Computed values

crystal	symmetry	system	measured	method	remark	result
bcc Mo(110) surface	-	t_film = 8.9 Å	Mo (bcc, Im-3m): mean surface energy = 2.2 J/m²	MEAM (force field)	-	surface energy 2.84 J/m²
orthorhombic ordered Sn0.5Ge0.5O2	Cmmm	-	-	DFT-LDA	-	shear modulus (Hill average) 111.9 GPa; Young's modulus (Hill average) 289.0 GPa
tetragonal CsKClI	P4/mmm	-	-	RPBE+D3(BJ)	doubtful: it includes the strain energy of another functional's geometry	energy of mixing from K2ClI and Cs2ClI in the P4/mmm structure 78.29 meV/atom
HfNb2	P-3m1	(11-20) surface, 7.1 Å film	-	DFT (PBEsol)	-	density of states within about 0.2 eV of the Fermi level 1.492 states/eV per atom